Calculations on WF6 adsorbed on amorphous HfO$_2$ surface bearing 6.7 OH groups per nm² (surface cell area 1.19 nm²) with transition-state theory on optB88-vdW//r2SCAN+rVV10 (remark: not checked against measurements; includes a rearrangement of the surface; one patch of a glass that a learned potential made) yield an E$_a$(molecular desorption, 250 °C) in the Arrhenius rate law of 2.03 eV, a log10 of the first-order rate constant for molecular desorption in s⁻¹ at 150 °C of -6.8, a log10 of the first-order rate constant for molecular desorption in s⁻¹ at 250 °C of -2.2, a log10 of the first-order rate constant for molecular desorption in s⁻¹ at 350 °C of 1.0 and a log10 of the first-order rate constant for molecular desorption in s⁻¹ at 450 °C of 3.2.
With HSE06 on r2SCAN geometries, we obtain for an O atom (bonded to 2 Ga and 1 Zn; 3.97 Å from the defect) at interstitial H (charge -1; as H on metal; nearest metals Zn at 1.6 Å, Zn at 1.7 Å, Zn at 2.4 Å, Zn at 2.8 Å and Ga at 3.5 Å) in amorphous Ga-Zn oxide (Ga:Zn = 2:1) (remark: such values missed their lab check; a learned potential made the glass; usually not the lowest form at this charge; includes a lasting rearrangement of the glass) a ¹⁷O NMR quadrupolar coupling parameter C_Q of 5.31 MHz.
Calculations on the gas-phase dissociative electron attachment e⁻ + SnH(OMe)3 → SnH(OMe)2⁻ + OCH3 with B2GP-PLYP-D3(BJ)//ωB97X-D3(BJ) (remark: not checked against measurements) yield a thermodynamic threshold (T = 0 K) of 0.74 eV.
Calculations on interfacial Al in the Cu(111)/Ti-TiN(111) coincidence interface (Ti-terminated TiN) (0.66 nm² of interface per solute atom, surface cell ratio 4:3, relative rotation 30°, residual TiN strain -2.4% / -2.4%) with RPBE (remark: the same calculation in r2SCAN missed its lab check; an idealized interface, with no sites tried inside the TiN; the conductor would break within itself first) yield a Rice-Wang ΔW$_{sep}$ per solute, solute retained on the cleaved TiN surface (< 0 embrittling) of 0.93 eV.
Calculations on B on Ge's site at the intrinsic stacking fault on (111) in Ge in Fd-3m (charge -1, relative to its site in the bulk) with r2SCAN (VASP) (remark: not checked against measurements) yield a segregation energy in a hexagonally stacked layer 0.4 Å from the fault centre of 0.086 eV, a segregation energy in a hexagonally stacked layer 2.9 Å from the fault centre of 0.074 eV, an E$_{site}$ at d = 3.7 Å from the fault center (cubic layer) of 0.018 eV and an E$_{site}$ at d = 10.3 Å from the fault center (cubic layer) of 0.000 eV.
Calculations on substitutional tin on the aluminum site in AlAs (q = +1, no scattering by free electrons or holes) with HSE06 (partly with r2SCAN force constants) + T-matrix and Boltzmann transport (remark: the same calculation in r2SCAN missed its lab check on dopants that give free carriers; the defect's scattering is probably a little low) yield a defect concentration giving Δκ$_L$/κ$_L$,0 = −10% at room temperature of 3.5e+18 cm^-3 and a defect concentration giving Δκ$_L$/κ$_L$,0 = −50% at room temperature of 5.4e+19 cm^-3.
Calculations on the Sn–Sn pair (neutral atoms, isolated) (pair energy minus the sum of the isolated-atom energies, lowest state found) with scalar-relativistic LDA (remark: not checked against measurements) yield an E$_{int}$ at R = 2.4 Å of -2.798 eV.
With r2SCAN+rVV10, we obtain for polar o-ZrO$_2$ with 6.25% of the cations replaced by Ga and 1.56% of the O sites left vacant as compensation ((001) film, +1% biaxial strain, one Zr$_{30}$Ga$_2$O$_{63}$ SQS) an average Bader charge of Ga of 2.00 e, an average Bader charge of Zr of 2.69 e and an average Bader charge of O of -1.34 e.
Calculations on the reaction [RuCl2(CO)3]2(g) + 5 SiH4(g) → Ru2Si3(s) + 2 SiCl2(g) + 6 CO(g) + 10 H2(g) with RPBE//rev-vdW-DF2 (remark: this method missed its lab check, putting depositions too far uphill) yield a ΔE$_{elec}$ of reaction of 2.13 eV, a Δ$_r$G at 200 °C, p$_i$ = 1 bar for every gas of -6.12 eV, a Δ$_r$G at 300 °C, p$_i$ = 1 bar for every gas of -7.67 eV and a Δ$_r$G at 400 °C, p$_i$ = 1 bar for every gas of -9.23 eV.
Calculations on substitutional magnesium on the gallium site in β-Ga$_2$O$_3$ (octahedral Ga site, -1 charge state, free-carrier scattering neglected, defect concentration 1×10²⁰ cm⁻³, directionally averaged) with r2SCAN + T-matrix and Boltzmann transport (remark: this method missed its lab check on dopants that give free carriers; the defect's scattering is probably a little low) yield a κ$_{ph}$ at room temperature for a 20 nm phonon-boundary scattering length of 5.87 W/m·K, a κ$_{ph}$ at room temperature for a 100 nm phonon-boundary scattering length of 9.67 W/m·K and a κ$_{ph}$ at room temperature for a 1000 nm phonon-boundary scattering length of 14.7 W/m·K.
Calculations on single Zr atom on freestanding monolayer h-BN with a divacancy with RPBE on r2SCAN+rVV10 geometries (remark: not checked against measurements; an electronic state is unsure; leaving the opening costs more) yield an energy barrier for passing through the monolayer from the landing site of 1.51 eV.
Calculations on the etch step (*Si)GeBr3 + Br(g) → *Si• + GeBr4(g) (Br• breaking the last Ge-Si back bond, from the Ge side) on Si(111) covered by 1 ML H (one per top Si atom) (1.15 nm² supercell) with RPBE//r2SCAN+rVV10 (remark: r2SCAN+rVV10 missed its lab check on barriers; a barrierless path may exist; semilocal DFT tends to lower or remove radicals' barriers; the saddle covers only a later part of the step; without the halogen atom's spin-orbit coupling) yield a ΔE$_{TS}$ (relative to the separated reactants) of 0.28 eV.
With r2SCAN meta-GGA, we obtain for an interstitial antimony atom in AlN (in the lowest-energy configuration along its migration path) (remark: depends on the cell's size; a rival form or path lies close; not checked against measurements) a lowest eigenvalue of the elastic dipole tensor in charge state -1, with the Fermi level at the VBM (positive for lattice expansion) of 31.6 eV, a middle eigenvalue of the elastic dipole tensor, charge state -1, E$_F$ at the valence band maximum (positive for lattice expansion) of 38.6 eV and a largest principal value of the elastic dipole tensor in charge state -1 with the Fermi level at the VBM (positive for lattice expansion) of 47.0 eV.
With r2SCAN meta-GGA, we obtain for an O atom (bonded to 1 In and 2 Ga; to 1 In and 3 Ga without the defect; 3.29 Å from the defect) at interstitial H (charge +1; as a hydroxyl; nearest metals Ga at 2.4 Å, Ga at 2.5 Å, Ga at 2.6 Å, Ga at 2.6 Å and In at 2.7 Å) in amorphous In-Ga-Zn oxide (In:Ga:Zn = 1:4:1) (remark: such values missed their lab check; a learned potential made the glass) a ¹⁷O NMR quadrupolar coupling parameter C_Q of 2.28 MHz and an asymmetry parameter η of the electric field gradient tensor of 0.29.
With scalar-relativistic PBE0, we obtain for the Rb + Zr system (two neutral atoms in free space) (pair energy minus the sum of the isolated-atom energies, lowest state found) (remark: not checked against measurements) an E$_{int}$ at R = 0.7 Å of 732.4 eV, an E$_{int}$ at R = 0.8 Å of 464.1 eV, an E$_{int}$ at R = 0.9 Å of 303.9 eV, an E$_{int}$ at R = 1 Å of 202.1 eV, an E$_{int}$ at R = 1.1 Å of 136.3 eV and an E$_{int}$ at R = 1.2 Å of 92.57 eV.
With HSE06 (relaxed in HSE06), we obtain for interstitial F in amorphous In-Zn oxide (In:Zn = 1:3) (at a site where it rests at charge -1 as a fluoride ion, with F bonded to Zn at 2.04 Å, In at 2.31 Å, Zn at 2.36 Å, Fermi level at the conduction band minimum, against ½F2) (remark: a learned potential made the glass; not checked against measurements; one site in one model) a ΔE$_f$ (charge -1) of -2.90 eV.
Calculations on substitutional tungsten on the lanthanum site in hexagonal La$_2$O$_3$ in No. 164 with r2SCAN with HSE06 band edges (remark: such peaks were too low in GaN) yield a PL peak position for radiative hole capture by the +2 charge state of 2.16 eV.
With CCSD(T)//ωB97X-D3(BJ), we obtain for the gas-phase ligand exchange MoI4 + Al(CH3)3 → Mo(CH3)I3 + Al(CH3)2I (remark: not checked against measurements) an enthalpy of reaction at 298 K of -24.1 kJ mol⁻¹.
With r2SCAN meta-GGA, we obtain for Pca2₁ ZrO$_2$ with Lu on 12.5% and Ta on 12.5% of the cation sites (stress-free, single Zr$_{24}$Lu$_4$Ta$_4$O$_{64}$ special quasirandom structure, collective polarization reversal through the Pbcm intermediate with oxygen crossing the cation planes) (remark: the same calculation in r2SCAN+rVV10 missed its lab check; real films switch at far lower fields) an intrinsic coercive field from the maximum slope of the switching path, forward of 15.7 MV/cm and a backward intrinsic coercive field (maximum-slope estimate from the switching path) of 16.1 MV/cm.
Calculations on the dissociation of adsorbed CHCHCHCO into adsorbed CCHCHCO and H on Ru(0001) with harmonic transition-state theory on r2SCAN+rVV10//rev-vdW-DF2 (remark: the same calculation in rev-vdW-DF2 missed its lab check on barriers) yield a log10 k$_f$(200 °C) in s⁻¹ of 11.4, a log10 k$_f$(300 °C) in s⁻¹ of 11.7, a log10 k$_f$(400 °C) in s⁻¹ of 12.0 and a log₁₀(k_−1/s⁻¹), reverse step, per site with θ = 1 for each reacting adsorbate, T = 300 °C of 7.4.
Calculations on Si on Mo's site in a stack of amorphous Al2O3 between Mo(110) electrodes (in the electrode's outer plane at interface 1, at a site bonded to 3 Al + 10 Mo, 8.9×10¹³ per cm²) with DFT (PBEsol) (remark: one site in one model) yield a QTAIM atomic charge of Si of -0.63 e.
With HSE06 on r2SCAN geometries, we obtain for an H atom (neighbours Ga at 1.53 Å (which has 3 O); nearest O at 2.35 and 2.49 Å) at interstitial H (charge -1; as H on metal; nearest metals Ga at 1.5 Å, Ga at 2.5 Å, Zn at 2.8 Å, Ga at 3.3 Å and Ga at 3.4 Å) in reduced-density amorphous InGaZnO$_4$ (ρ = 5.53 g cm⁻³) (remark: such values missed their lab check, which had only other elements; a learned potential made the glass; usually not the lowest form at this charge; includes a lasting rearrangement of the glass) a ²H QCC (C_Q) of 0.085 MHz and an asymmetry parameter η of the electric field gradient tensor of 0.11.
With r2SCAN meta-GGA, we obtain for Ti on the Si site at the (011) twin boundary in MnP-type NiSi (solute swapped for a Si atom 0.9 Å from the plane of the boundary, one per 0.66 nm² of boundary area) (remark: not checked against measurements) a segregation energy from substitutional solution in the NiSi bulk (negative when the solute is bound) of 0.05 eV.
With r2SCAN+rVV10, we obtain for tetragonal HfO$_2$ (P42/nmc) doped with nitrogen on 3.12% of the anion sites, charge-balanced by oxygen vacancies on 1.56% of the O sites (lattice-matched to the (001) plane of the polar phase at +2% biaxial strain, in its own lowest-energy orientation, Hf$_{32}$O$_{61}$N$_2$ supercell) (remark: the tetragonal cell is distorted, and is tetragonal only on average) a V per cation of 34.23 Å^3 and a half the trace of the in-plane stress tensor (tensile positive) of 6.6 GPa.
Calculations on electron-induced dipolar dissociation (DD) of an isolated PbF molecule into Pb⁺ and F⁻ with PBE0-D3(BJ)//ωB97X-D3(BJ) (remark: not checked against measurements) yield a thermodynamic threshold (T = 0 K) of 7.84 eV.
With HSE06 hybrid DFT, we obtain for O vacancy with 2 added F atoms near the amorphous HfO$_2$/amorphous In$_2$O$_3$ interface (at a depth of 1.3 Å in amorphous In$_2$O$_3$ from interface 1) (remark: one site in one model; shallow levels aren't counted) a q for E$_{VBM}$ ≤ E$_F$ ≤ E$_{CBM}$ in a-In$_2$O$_3$ of 0.00 e.
Calculations on substitutional germanium on the aluminum site in corundum (Al$_2$O$_3$) (charge 0, spin 1/2, about C3 symmetry, nucleus: Al with 6 O at 1.86 to 1.97 Å, 2.75 Å from the atom with the most spin) with HSE06 hybrid DFT (remark: this charge is never the stable one; the isotropic part lacks core polarization) yield an aluminum-27 A-tensor principal value closest to zero of -1.84 MHz, a principal ²⁷Al hyperfine coupling of second-largest magnitude of -3.58 MHz and a ²⁷Al principal hyperfine constant A$_{ii}$ (largest in magnitude) of -3.58 MHz.
With optB88-vdW//rev-vdW-DF2, we obtain for the reaction Zn(N(CH3)2)(C2H5)* → Zn(C2H5)* + N(CH3)2* on W(110) (remark: this method puts whole depositions too far uphill) a reaction energy relative to isolated adsorbed species, without coadsorbate interactions of -0.46 eV.
With harmonic transition-state theory on r2SCAN+rVV10//rev-vdW-DF2, we obtain for CH$_3$CH(CH$_3$)O ligand loss from Al(CH$_3$CH(CH$_3$)O)I* to give AlI* and CH$_3$CH(CH$_3$)O* on the Al-terminated (110) surface of Al$_3$Ti (remark: the same calculation in rev-vdW-DF2 missed its lab check on barriers; the saddle has no imaginary mode on a rigid slab) a log10 k$_f$(200 °C) in s⁻¹ of 3.4, a log10 k$_f$(300 °C) in s⁻¹ of 5.0, a log10 k$_f$(400 °C) in s⁻¹ of 6.1 and a log₁₀(k_−1/s⁻¹), reverse step, per site with θ = 1 for each reacting adsorbate, T = 300 °C of 9.5.
With LAK on r2SCAN geometries, we obtain for an O atom (bonded to 1 Ga and 2 Zn at 1.78 to 1.95 Å) in amorphous ternary oxide containing gallium and zinc in a mole ratio of 1 to 5 (quenched, defect-free, sample ID 1) (remark: such values missed their lab check; a learned potential made the glass) a ¹⁷O NMR quadrupolar coupling parameter C_Q of 4.01 MHz.
Calculations on a surface Mo atom (bonded to 10 Mo, and to N of the adsorbate; 0.1 Å above the adsorbate-free surface's top heavy atom; one of 3 alike) beside the adsorbed product of the step NH2* → NH* + H* (earlier: NH2 is adsorbed alone) on bare Mo(110) (coverage 0.89 per nm²) with PBEsol ΔSCF on r2SCAN+rVV10 geometries (remark: the product may have lower forms) yield a Mo 3d5/2 binding energy (referenced to the Fermi level, calibrated to one measured line) of 227.88 eV and a Mo 3d5/2 relative binding energy (substrate line set to zero) of -0.02 eV.
Calculations on gaseous Mg(OH)(OMe) (name: hydroxo(methoxo)magnesium) with CCSD(T)//ωB97X-D3(BJ) (remark: not checked against measurements) yield a vertical IP of 9.85 eV, an adiabatic IP of 9.40 eV, an EA (adiabatic) of 0.31 eV and a vertical detachment energy of the anion of 0.94 eV.